When a surface O atom (bonded to Si, and to Sb of the adsorbate; 0.4 Å below the adsorbate-free surface's top heavy atom) beside the adsorbed product of the step O-H* + SbCl3 → O-SbCl2* + HCl on low-cristobalite SiO2 (101) facet terminated by single silanols at 4.9/nm² (surface coverage 0.61 nm⁻²) is calculated with HSE06 ΔSCF on r2SCAN+rVV10 geometries (remark: its lab check passed, but had no case like this; the product may have lower forms; less sure, as electrons probably drifted into a level that the hole pulls down), the E_B(O 1s) (adsorbate-free surface E_vac = 0, calibrated to one experimental line) is 537.03 eV and the oxygen 1s core-electron binding energy shift (ΔCEBE) from the same level in the substrate is -0.93 eV.
When a surface O atom (bonded to Hf, and to Zr of the adsorbate; 0.3 Å above the adsorbate-free surface's top heavy atom) beside the adsorbed product of the step O-H* + O-Zr(C5H5)(NMe2)2* → (O)2Zr(C5H5)(NMe2)* + HNMe2 (earlier: ZrCp(NMe2)3 binds at O-H and loses NMe2 as HNMe2) on hydroxylated (-111) surface of monoclinic HfO2 with 2.3 terminal and 2.3 bridging OH groups per nm² (surface coverage 0.76 nm⁻²) is calculated with PBEsol ΔSCF on r2SCAN+rVV10 geometries (remark: its lab check passed, but had no case like this; the product may have lower forms), the E_B(O 1s) (adsorbate-free surface E_vac = 0, calibrated to one experimental line) is 534.12 eV and the oxygen 1s core-electron binding energy shift (ΔCEBE) from the same level in the substrate is -1.22 eV.